| Crystal | System | Theory | Remark | Ground-state C partial charge from intrinsic atomic orbitals [e] |
|---|---|---|---|---|
| SiO2 on 4H-SiC(11-20) | C atom (bonded to 1 C at 1.58 Å and 3 Si at 1.89 to 1.96 Å; 1.7 Å from the defect's centre; 3.7 Å into the 4H-SiC from the interface) at a Si vacancy (charge -1; spin moment 1 μB; 2.2 Å into the 4H-SiC from the interface) in a stack | HSE06 | one small model of the interface; includes a wider rearrangement of the stack; atoms move off their sites | -0.75 |